Q: What does r²SCAN give for the zirconium indium carbide Zr5In2C3 (R-3m)?
A: The heat of formation is -0.88 eV per atom.

Task: estimate the r²SCAN result for the hafnium hydride HfH3 (P6_3/mmc).
Answer: heat of formation -0.37 eV per atom

Task: estimate the r2SCAN+rVV10 result for RbSn2F5 (Fmm2).
Answer: heat of formation -2.62 eV per atom

Q: What does r²SCAN give for Na4Ga3Ge3O12Cl (P-43n)?
A: The heat of formation is -2.01 eV per atom.

Q: What does r²SCAN give for TiTaCN (R3m)?
A: The heat of formation is -1.25 eV per atom.

Task: estimate the r²SCAN result for the potassium cobalt indium hydride K2CoInH6 (Fm-3m).
Answer: heat of formation -0.14 eV per atom

Q: What does r²SCAN give for the protactinium antimonide PaSb2 (P4/nmm)?
A: The heat of formation is -0.63 eV per atom.

Task: estimate the r²SCAN result for the lithium titanium nitride Li2Ti4N5 (P-3m1).
Answer: heat of formation -1.62 eV per atom